First-principles data

MACE-MPA-0 (machine-learned potential) predicts that Hf2 La2 O5 Se2 (space group I4/mmm, no. 139) has an elastic stiffness c44 of 36.15 GPa, a polycrystalline Poisson's ratio ν (Hill average) of 0.286, a longitudinal sound velocity vl (polycrystalline) of 4.852 km/s, a vt (polycrystal) of 2.657 km/s and an elastic Debye temperature θD of 331.3 K. MACE-MPA-0 (machine-learned potential) predicts that Cu4 Mn1 S5 (space group I-4, no. 82) has an elastic stiffness c44 of 32.61 GPa, a polycrystalline Poisson's ratio ν (Hill average) of 0.367, a longitudinal sound velocity vl (polycrystalline) of 4.755 km/s, a vt (polycrystal) of 2.176 km/s and an elastic Debye temperature θD of 278.8 K. PBEsol+D3 gives Al2 Cu1 Li1 Se4 (space group I-42m, no. 121) an elastic stiffness c44 of 26.51 GPa, a polycrystalline Poisson's ratio ν (Hill average) of 0.341, a longitudinal sound velocity vl (polycrystalline) of 4.611 km/s, a vt (polycrystal) of 2.267 km/s and an elastic Debye temperature θD of 272.4 K. PET-OMAD-S (machine-learned potential) predicts that As2 In5 N2 Sb1 (space group R3m, no. 160) has an elastic stiffness c44 of 18.53 GPa, a polycrystalline Poisson's ratio ν (Hill average) of 0.350, an empirical Vickers hardness estimate of 3.217 GPa, a longitudinal sound velocity vl (polycrystalline) of 3.886 km/s, a vt (polycrystal) of 1.867 km/s and an elastic Debye temperature θD of 217.4 K. PET-OMat-S (machine-learned potential) gives Ga3 Gd1 Pd2 (space group P6/mmm, no. 191) an elastic stiffness c44 of 49.73 GPa, a polycrystalline Poisson's ratio ν (Hill average) of 0.292, a longitudinal sound velocity vl (polycrystalline) of 4.333 km/s, a vt (polycrystal) of 2.350 km/s and an elastic Debye temperature θD of 297.4 K. r²SCAN predicts that Co1 Mg1 Sn1 (space group P4/nmm, no. 129) (remark: doubtful) has an elastic stiffness c44 of 13.39 GPa and a polycrystalline Poisson's ratio ν (Hill average) of 0.320. SevenNet-0 (machine-learned potential) gives Ba1 Ga2 Mg1 Zn2 (space group P-3m1, no. 164) an elastic stiffness c44 of 9.62 GPa, a polycrystalline Poisson's ratio ν (Hill average) of 0.361, a longitudinal sound velocity vl (polycrystalline) of 3.299 km/s, a vt (polycrystal) of 1.536 km/s and an elastic Debye temperature θD of 180.8 K. MACE-MPA-0 (machine-learned potential) predicts that Ir3Co4 (space group R3m) has an elastic stiffness c44 of 103.0 GPa, a polycrystalline Poisson's ratio ν (Hill average) of 0.283, a longitudinal sound velocity vl (polycrystalline) of 5.440 km/s, a vt (polycrystal) of 2.990 km/s and an elastic Debye temperature θD of 424.2 K. PET-MAD-S 1.6 (machine-learned potential) gives Tl3OAt (space group P63/mmc) an elastic stiffness c44 of 10.31 GPa, a polycrystalline Poisson's ratio ν (Hill average) of 0.233, a longitudinal sound velocity vl (polycrystalline) of 1.909 km/s, a vt (polycrystal) of 1.126 km/s and an elastic Debye temperature θD of 117.8 K. r²SCAN gives Ca1 Mg1 O8 Te2 (space group P-3m1, no. 164) an elastic stiffness c44 of 9.60 GPa, a polycrystalline Poisson's ratio ν (Hill average) of 0.382, a longitudinal sound velocity vl (polycrystalline) of 4.947 km/s, a vt (polycrystal) of 2.160 km/s and an elastic Debye temperature θD of 292.6 K. PET-OMat-S (machine-learned potential) predicts that Hf2Mo2C3Si (space group P3m1) has an elastic stiffness c44 of 163.3 GPa and a polycrystalline Poisson's ratio ν (Hill average) of 0.259. PET-OMat-S (machine-learned potential) gives Zr2WMo3 (space group R-3m) an elastic stiffness c44 of 56.56 GPa, a polycrystalline Poisson's ratio ν (Hill average) of 0.352, a longitudinal sound velocity vl (polycrystalline) of 5.233 km/s, a vt (polycrystal) of 2.500 km/s and an elastic Debye temperature θD of 316.6 K. SevenNet-l3i5 (machine-learned potential) predicts that O6 Ru1 Sr4 (space group R-3c, no. 167) has an elastic stiffness c44 of 42.68 GPa, a max. Γ phonon freq. (computed cell) of 541.0 cm-1, a polycrystalline Poisson's ratio ν (Hill average) of 0.301, a longitudinal sound velocity vl (polycrystalline) of 5.231 km/s, a vt (polycrystal) of 2.792 km/s and an elastic Debye temperature θD of 374.8 K. MACE-MPA-0 (machine-learned potential) gives Zr4PtCu (space group P4/mmm) an elastic stiffness c44 of 82.96 GPa, a polycrystalline Poisson's ratio ν (Hill average) of 0.325, a longitudinal sound velocity vl (polycrystalline) of 5.101 km/s, a vt (polycrystal) of 2.598 km/s and an elastic Debye temperature θD of 320.5 K. SevenNet-l3i5 (machine-learned potential) gives Cr1 V4 W3 (space group P4/mmm, no. 123) an elastic stiffness c44 of 41.36 GPa, a polycrystalline Poisson's ratio ν (Hill average) of 0.412, a longitudinal sound velocity vl (polycrystalline) of 5.150 km/s, a vt (polycrystal) of 1.988 km/s and an elastic Debye temperature θD of 278.1 K. HSE06 gives Hg1 Mg1 Te4 Zn2 (space group I-4, no. 82) an elastic stiffness c44 of 25.02 GPa, a polycrystalline Poisson's ratio ν (Hill average) of 0.311, a longitudinal sound velocity vl (polycrystalline) of 3.449 km/s, a vt (polycrystal) of 1.807 km/s and an elastic Debye temperature θD of 190.2 K.